DFT results

Q: What does DD-RSH-CAM give for O vacancy in Sr2SmSbO6 (P21/c) (site 4e at 0.18 0.03 0.27) (remark: further charges may be stable; 4f levels left out)?
A: The (0/2+) thermodynamic transition level above the valence band edge is 4.03 eV and the (0/2+) thermodynamic transition level below the conduction band edge is 3.13 eV.

Q: What does r2SCAN with HSE06 band edges give for Si replacing B ($\mathrm{Si_{B}}$) in CuBSe$_{2}$ (Pna2$_{1}$, orthorhombic)?
A: The (1−/1+) thermodynamic transition level above the valence band edge is 1.41 eV and the (1−/1+) thermodynamic transition level below the conduction band edge is 1.19 eV.

Q: What does r2SCAN give for the complex formed by an O self-interstitial and In replacing Ga ($\mathrm{O_{i}}$–$\mathrm{In_{Ga}}$) in beta-Ga$_{2}$O$_{3}$ (remark: the host may rearrange around In_Ga–O_i(+2))?
A: The (1+/2+) thermodynamic transition level above the valence band edge is -0.33 eV.

Task: estimate the r2SCAN with HSE06 band edges result for O vacancy in Bi2O3 (P-421c) (site 8e at 0.18 0.21 0.55) (remark: further charges may be stable).
Answer: (0/2+) thermodynamic transition level above the valence band edge 2.56 eV and (0/2+) thermodynamic transition level below the conduction band edge 0.11 eV

Task: estimate the DD-RSH-CAM result for Zr replacing Er ($\mathrm{Zr_{Er}}$) in ErMoO$_{4}$F (P2$_{1}$/c, monoclinic) (remark: further charges may be stable; 4f levels left out).
Answer: (0/1+) thermodynamic transition level above the valence band edge 5.26 eV and (0/1+) thermodynamic transition level below the conduction band edge 1.72 eV

Q: What does r2SCAN+rVV10 with HSE06 band edges give for Re replacing Mo ($\mathrm{Re_{Mo}}$) in WMoS$_{4}$ (Cmm2, orthorhombic)?
A: The (0/1+) thermodynamic transition level above the valence band edge is 1.27 eV and the (0/1+) thermodynamic transition level below the conduction band edge is 0.27 eV.

Task: estimate the r2SCAN with HSE06 band edges result for interstitial H in diopside (CaMgSi2O6) (C2/c).
Answer: (1−/1+) thermodynamic transition level above the valence band edge 4.73 eV and (1−/1+) thermodynamic transition level below the conduction band edge 2.28 eV

Q: What does HSE06 give for an O-site vacancy ($\mathrm{V_{O}}$) in rhombohedral alite (Ca$_{3}$SiO$_{5}$) (remark: further charges may be stable; The perfect crystal gains by a distortion that a defect or a carrier set off in another calculation, so it is probably unstable at 0 K, and these numbers are for the undistorted form)?
A: The (1+/2+) thermodynamic transition level above the valence band edge is 3.61 eV, the (1+/2+) thermodynamic transition level below the conduction band edge is 1.67 eV, the (0/1+) thermodynamic transition level above the valence band edge is 4.34 eV and the (0/1+) thermodynamic transition level below the conduction band edge is 0.94 eV.